Within DFT (r2SCAN), Mg2Zn3Ga in Cm is found to have a mean Bader charge (Mg) of 1.58 e, a mean Bader charge (Zn) of -0.74 e and a mean Bader charge (Ga) of -0.93 e.